Calculated properties

## In2BAs3 in P3m1
MACE-MPA-0 (machine-learned potential) results
formation energy: 0.15 eV/atom

## WGe2 in I4/mmm
PW91 results
density of states within about 0.2 eV of the Fermi level: 0.268 states/eV per atom
mean Fermi velocity: 4.586 10⁵ m/s

## InNbScC in P6̄m2, Va_In⁰ defect (next to 6 In and 6 Sc), 32 atoms/cell
DFT (PBE) results
density of states within about 0.4 eV of the Fermi level: 0.401 states/eV per atom

## r-BN in R3m
rev-vdW-DF2 results
hole mass (harmonic mean over directions): 0.925 m_e

## W₃Ta₂HfC₆ in Pm
DFT-LDA results
density of states within about 0.4 eV of the Fermi level: 0.362 states/eV per atom

## CoFeTa₉S₆ in P6̄
DFT (PBEsol) results
remark: doubtful
density of states within about 0.4 eV of the Fermi level: 0.522 states/eV per atom

## CdSnO₃ (cadmium metastannate) in C2/m, Va_O⁰ defect (next to 1 Cd and 2 Sn), 30 atoms/cell
DFT (PBE) results
mean outward shift of the defect site's first shell of neighbours: -0.147 Å
largest shift of a host atom: 0.476 Å

## CoRuSi₂ in P2₁
SevenNet-0 (machine-learned potential) results
remark: without LO-TO splitting
highest zone-center phonon: 355 cm-1

## GaAl₂In₉Se₁₂ in P31m
MACE-MPA-0+D3(BJ) (machine-learned potential) results
formation energy: -0.53 eV/atom

## Zn₃Mg₃SSe₅ in Cm
HSE06@PBE results
computed band gap: 2.57 eV

## VTiSi₄(010) slab in Amm2, 6.9 Å slab
WC results
density of states within about 0.2 eV of the Fermi level: 0.502 states/eV per atom

## AlIn₂As₂Sb in Imm2, Sn_In defect (next to 4 As), 1/10 substitution
PET-MAD-S 1.6 (machine-learned potential) results
substitution energy: 0.63 eV

## SnPb₃S₄ in P4/mmm, In_Sn defect, 1/4 substitution
DFT (PBEsol) results
computed gap between filled and empty levels: 0.000 eV

## MoO₃ (molybdic oxide) in Pm3̄m, Ta_Mo defect, 1/8 substitution
DFT (PBEsol) results
substitution energy: -1.64 eV

## TaWSi4 in Cmmm, (010) surface, 15.9 Å film
DFT (PBE) results
remark: doubtful: it includes the strain energy of another functional's geometry
surface energy: 2.28 J/m2

## ZnCdO₂ in P3m1, Y_Cd defect, 1/9 substitution
DFT (PBEsol) results
lattice constant a: 3.394 Å
lattice constant c: 5.632 Å
mean distance from the doped site to its 4 nearest neighbours: 2.126 Å
change in volume per atom: 0.810 %

## CoAl5 in P2/m, (001) surface, 6.5 Å film
DFT (PBEsol) results
surface energy: 1.09 J/m2

## Pd in Fm-3m, (001) surface, 11.6 Å film
optB88-vdW results
remark: doubtful: it includes the strain energy of another functional's geometry
surface energy: 1.74 J/m2
observed: Pd (fcc, Fm-3m): mean surface energy = 2.1 J/m²

## monoclinic HfO2 in P21/c, N substituting for O (3-fold site), 1 in 16
DFT (PBE) results
net spin moment of the cell: 1 μB
largest spin moment on one atom: 0.586 μB

## MgGeCS in Pmm2, Va_S⁰ defect, pure-element reservoirs, 32-atom supercell
PET-OMat-S (machine-learned potential) results
formation energy: 2.63 eV

## Na₂GeO₃ (sodium metagermanate) in Cmc2₁, B_Ge defect, 1/6 substitution
DFT-LDA results
computed widest gap near the Fermi level: 2.295 eV
computed gap between filled and empty levels: 0.448 eV

## Ti₈C₅ in R3̄m, Va_C⁰ defect (site 3 of 3), 26-atom cell, Ti-rich growth conditions
DFT (PBE) results
formation energy: -0.07 eV

## Nb (niobium metal)
DFT (PBE) results
density of states within about 0.2 eV of the Fermi level: 1.547 states/eV per atom
mean Fermi velocity: 5.512 10⁵ m/s

## hexagonal lanthanum(III) oxide(0001) slab, 6.2 Å slab
DFT (PBE) results
electron affinity: 1.77 eV
observed: La2O3 (P-3m1): electron affinity = 1.9 eV

## W₂TaSi₆(100) slab in C2/m, 4.0 Å slab
DFT (PBEsol) results
density of states within about 0.2 eV of the Fermi level: 0.918 states/eV per atom

## L12 FeNi₃(111) slab, 4.0 Å slab
WC results
remark: doubtful: it includes the strain energy of another functional's geometry
surface energy: 2.33 J/m2

## GaSBr, As_S defect in a sheet, 25% As substitution
DFT (PBEsol) results
remark: doubtful
net spin moment of the cell: 0.197 μB
largest spin moment on one atom: 0.035 μB

## CdPbS₂(101̄0) slab in R3̄m, 4.6 Å slab
SCAN results
computed band gap: 1.56 eV

## NbAs (niobium monoarsenide) in I4₁md, (100) slab, 5.2 Å slab
rev-vdW-DF2 results
work function: 4.73 eV

## RuO2 in Pa-3, (110) surface, 3.4 Å film
DFT (PBEsol) results
density of states within about 0.2 eV of the Fermi level: 0.825 states/eV per atom

## MoWS₄ in R3m, Va_Mo⁰ defect, 24 atoms/cell
PBE+D3(BJ) results
mean outward shift of the defect site's first shell of neighbours: -0.017 Å
largest shift of a host atom: 0.036 Å

## LiAl in R-3m, Mg substituting for Li, under +2% of biaxial strain in the (111) plane, 12.5% Mg
DFT (PBEsol) results
remark: doubtful: differences from other cells or methods may come from unequal k-meshes, smearings or other settings
density of states within about 0.4 eV of the Fermi level: 0.262 states/eV per atom